DFT results

Crystal	Space group	System	Functional	Remark	Result
diamond cubic silicon	-	antimony–carbon defect pair (Sb(Si)–C(i)), charge -1, atom: Si with 1 C at 1.77 Å, 2 Si at 2.30 Å and 1 Sb at 2.63 Å, 1.8 Å from the defect	r²SCAN ΔSCF	such values missed their lab check; one k-point can split like atoms by about 0.3 eV; the frozen core may make Si's shifts 10 to 20% too large	core-level Si 2p binding-energy shift (relative to the perfect crystal) -0.23 eV; initial-state part of the Si 2p shift (relative to the perfect crystal) -0.15 eV; final-state (screening) part of the Si 2p shift (relative to the perfect crystal) -0.08 eV
zinc-blende SiGe	F-43m	Sb on Si's site, an ordered alloy, charge +1, atom: Si with 4 Ge at 2.39 to 2.40 Å, 4.0 Å from the defect	HSE06 ΔSCF on r²SCAN geometries	such values missed their lab check; one k-point can split like atoms by about 0.3 eV; the frozen core may make Si's shifts 10 to 20% too large	core-level Si 2p binding-energy shift (relative to the perfect crystal) 0.29 eV
N-incorporated SiO2 on the polar surfaces of 4H-SiC	-	Si atom (bonded to 1 O at 1.65 Å and 3 C at 1.87 to 1.88 Å; 0.7 Å into the 4H-SiC from the interface at the Si face (0001) of 4H-SiC) in a stack	HSE06 ΔSCF	atoms' shifts narrowly missed their lab check; one small model of the interface; the frozen core made Si's shifts 12% too large in test molecules	core-level Si 2p binding-energy shift (relative to the mean line inside the 4H-SiC) 0.50 eV
SiO2 on Si(001) (model 2)	-	Si atom (bonded to 2 O at 1.61 to 1.63 Å and 2 Si at 2.32 to 2.35 Å; 2.3 Å from the defect's centre; 1.3 Å into the Si from the interface) at a regular Si-Si bond with added H (charge 0; spin moment 1 μB; 1.8 Å into the Si from the interface) in a stack	HSE06 ΔSCF	atoms' shifts narrowly missed their lab check; one small model of the interface; the mean of any spin-split line; atoms move off their sites; the passivant doesn't stay bonded at the defect; the named bond stays whole, and another breaks; the frozen core made Si's shifts 12% too large in test molecules	core-level Si 2p binding-energy shift (relative to the mean line inside the Si without the defect) 1.56 eV